DFT results

[r²SCAN] As1 Au1 Sr1 (space group P63/mmc): net spin moment = 0.00 μB per atom
[r²SCAN] Al4 Ga2 O9 (space group P-3c1): net spin moment = 0.00 μB per atom
[r²SCAN] Ca2 Mg1 N2 (space group I4/mmm): net spin moment = 0.00 μB per atom
[r²SCAN] Ba2Cu2Se (space group R-3m): net spin moment = 0.00 μB per atom
[r²SCAN] kyawthuite (BiSbO4) (space group C2/c): net spin moment = 0.00 μB per atom
[r²SCAN] N4 Sr1 Zr3 (space group R-3m): net spin moment = 0.00 μB per atom
[r2SCAN+rVV10] H6 K2 Pt1 (space group Fm-3m): net spin moment = 0.00 μB per atom
[r²SCAN] Si1 Sn3 Y3 Zr2 (space group P63/mcm): net spin moment = 0.00 μB per atom
[HSE] Cs2TlSbI6 (space group Fm-3m): net spin moment = 0.00 μB per atom
[r2SCAN+rVV10] Ba1 Bi1 N1 (space group Pmmn): net spin moment = 0.00 μB per atom
[r²SCAN] ZrN (space group Pm-3m): net spin moment = 0.13 μB per atom
[r²SCAN] As1 Cs1 In4 Sb1 (space group I-4m2): net spin moment = 0.00 μB per atom
[r²SCAN] As3 Na1 Pb1 Th3 (space group Pm-3m): net spin moment = 0.00 μB per atom
[r²SCAN] La2 Ni1 O6 Zn1 (space group R-3): net spin moment = 0.00 μB per atom
[r²SCAN] Ba1 Cu2 Sb4 (space group I4/mmm): net spin moment = 0.00 μB per atom
[r²SCAN] CaCuN (space group P4/mmm): net spin moment = 0.00 μB per atom
[r2SCAN+rVV10] wurtzite GeSi: net spin moment = 0.00 μB per atom
[r²SCAN] CsIClF (space group P21/m): net spin moment = 0.00 μB per atom
[r²SCAN] Cl6 Cu1 Ho1 Sn1 (space group R-3) (remark: 4f moments left out): net spin moment = 0.00 μB per atom
[r²SCAN] Al2 Ga1 V1 (space group I-4m2): net spin moment = 0.00 μB per atom
[r²SCAN] Li1 Mn1 Sb1 (space group P-3m1): net spin moment = 0.00 μB per atom
[r2SCAN+rVV10] Rb1 S2 Tl1 (space group I4/mcm): net spin moment = 0.00 μB per atom
[r²SCAN] Ag3 Br1 Cl2 (space group P-3m1): net spin moment = 0.00 μB per atom
[r²SCAN] In2 Pd1 Yb1 (space group Cmcm): net spin moment = 0.00 μB per atom
[GGA-PBEsol] Mg2 Pd3 Ti1 (space group P-3m1): net spin moment = 0.00 μB per atom
[r²SCAN] B2 C1 Pd2 Y1 (space group I4/mmm): net spin moment = 0.00 μB per atom
[r²SCAN] Al8 Cu1 Pt3 (space group I4/mmm): net spin moment = 0.00 μB per atom
[r2SCAN+rVV10] As7 Cs1 K2 P4 (space group P1): net spin moment = 0.00 μB per atom
[r²SCAN] As1 Pt1 (space group P63/mmc): net spin moment = 0.00 μB per atom
[r²SCAN] Ca1 F4 Tl2 (space group I4/mmm): net spin moment = 0.00 μB per atom
[r²SCAN] Li1 P1 Se2 (space group Pm): net spin moment = 0.00 μB per atom
[r²SCAN] Ir1 Mg1 Sn4 (space group I4/mcm): net spin moment = 0.00 μB per atom